(-111) surface of monoclinic HfO2, hydroxylated with 2.3 terminal and 2.3 bridging OH groups per nm², after exchange of OH for Cl at 0.8 per nm², recoil ejection of Hf from the surface, kick along the outward normal to the Hf atom, which has 6 Hf-O and 1 Hf-Cl bonds to the surface and lies 1.91 Å below the highest atom, 1.31 nm² cell at 0 K, one trajectory after a recoil of 23.75 eV by r2SCAN molecular dynamics → off-normal angle of the HfClO(OH) trajectory as it gets clear of the surface 35 °, parallel kinetic energy E_∥ of HfClO(OH) on clearing the surface 0.99 eV, internal kinetic energy E_kin,int of HfClO(OH) on clearing the surface 2.95 eV, kinetic energy E_k of the slab as the HfClO(OH) comes free of the surface 3.89 eV, maximum atomic displacement in the slab as the HfClO(OH) clears the surface 0.83 Å
α-cristobalite SiO2(101) with 4.9 F per nm², then modified (O replaced by 2 F: 0.6 per nm²), recoil ejection of SiF2 from the surface, kick along the outward normal to the group SiF2 as a whole, which has 2 Si-O bonds to the surface and whose Si lies 1.00 Å below the highest atom, 1.63 nm² cell at 0 K, one trajectory after a recoil of 17.87 eV by r2SCAN molecular dynamics → off-normal angle of the SiF2O trajectory as it gets clear of the surface 36 °, parallel kinetic energy E_∥ of SiF2O on clearing the surface 0.36 eV, internal kinetic energy E_kin,int of SiF2O on clearing the surface 1.61 eV, kinetic energy E_k of the slab as the SiF2O comes free of the surface 4.09 eV, maximum atomic displacement in the slab as the SiF2O clears the surface 0.74 Å